With r2SCAN+rVV10, we obtain for SiH2(NHtBu)2 adsorbed on fluorinated rutile SnO2(110), with 4.7 terminal F and 4.7 bridging F per nm² (adsorbed without dissociation, 0.58/nm²) (remark: the gap nearly closes, so it's sensitive to the cell and method; at best metastable, as a reacted form is lower in r2SCAN+rVV10) a shortest hydrogen bond (N-H···F, from the adsorbate's H to the acceptor) of 1.85 Å, a largest change in Si-N bond length on adsorption of 0.034 Å, a largest change in C-N bond length on adsorption of -0.019 Å and a largest change in Si-H bond length on adsorption of -0.016 Å.

With r2SCAN+rVV10, we obtain for pyridine adsorbed on AlN(10-10), with one F on each top Al and one H on each top N (coverage 1.08 per nm², intact) a shortest hydrogen bond (N-H···N, from the surface's H to the acceptor) of 1.83 Å.

Calculations on OH on GaN(101̄0) with NH₂ on all top Ga sites and H on all top N sites, one per site (adsorbed without dissociation, 1.01/nm²) with r2SCAN+rVV10 (remark: at best metastable, as a reacted form is lower in r2SCAN+rVV10) yield a shortest hydrogen bond (N-H···O, from the surface's H to the acceptor) of 1.68 Å and a largest change in O-H bond length on adsorption of -0.012 Å.